Computed values

Within r²SCAN, the (001) facet of BaNi<sub>2</sub>Ge<sub>2</sub> (space group I4/mmm, No. 139) (spin polarization neglected) is found to have a work function of 1.29 eV.